Q: What does r2SCAN give for a (111)-oriented surface of cubic Ni$_6$In$_2$N in Fm-3m, no. 225 (film 13.0 angstroms in thickness)?
A: The calculated band gap is 0.0 eV.

Q: What does HSE06 give for a (110)-oriented surface of tetragonal Zr$_2$FeIn in P4/mmm, no. 123 (film 8.9 angstroms in thickness)?
A: The calculated band gap is 0.0 eV.

Task: estimate the PBEsol result for the (110) surface of Bi2SeO6 in Ccce (10.7 Å film).
Answer: calculated band gap 2.6 eV

Task: estimate the PBEsol result for a (010)-oriented surface of monoclinic MgBe$_2$Se$_3$ in Cc, no. 9 (film 17.3 angstroms in thickness).
Answer: calculated band gap 2.6 eV

Q: What does evGW@r2SCAN give for trigonal BeCdSeTe in P3m1, no. 156?
A: The calculated band gap is 2.7 eV.

Q: What does HSE06 give for monoclinic Hg$_3$Zn$_2$Se$_2$Te$_3$ in Cm, no. 8?
A: The calculated band gap is 0.5 eV.

Q: What does HSE06 give for monoclinic Fe$_2$Zr$_3$Si$_4$ in C2/m, no. 12?
A: The calculated band gap is 0.0 eV.

Task: estimate the r2SCAN result for NbWCo3Ni3 in Amm2.
Answer: calculated band gap 0.0 eV

Q: What does r2SCAN give for a (100)-oriented surface of InRhO$_3$ perovskite (film 8.1 angstroms in thickness)?
A: The calculated band gap is 0.6 eV.

Q: What does HSE06 give for trigonal LaYGa$_2$Al$_2$ in P-3m1, no. 164?
A: The calculated band gap is 0.0 eV.

Task: estimate the HSE06 result for Y5Ir4In in P4/mmm.
Answer: calculated band gap 0.0 eV

Task: estimate the PBEsol result for a (110)-oriented surface of orthorhombic GaAlAsSb in Pmc2$_1$, no. 26 (film 14.4 angstroms in thickness).
Answer: calculated band gap 0.8 eV